Simulation summary

Q: What does DFT-r2SCAN give for Ge5SSeTe3 (Cm) (uniaxially strained by +3% along [010]) (remark: doubtful)?
A: The mh* (harmonic average over directions) is 0.190 m_e.

Q: What does MACE-MPA-0+D3(BJ) (machine-learned potential) give for LaPb2NbO6 (Amm2) (-0.75% biaxial strain in the (001) plane)?
A: The volume per atom is 18 Å3/atom.

Task: estimate the DFT-r2SCAN result for Sn2Ge3Pb7 (P3m1).
Answer: volume per atom 36 Å3/atom

Q: What does GLLB-SC give for cadmium zinc telluride (CdZnTe2) (Cm) (-3% isotropic strain within the (001) plane)?
A: The CBM effective mass is 0.10 m_e.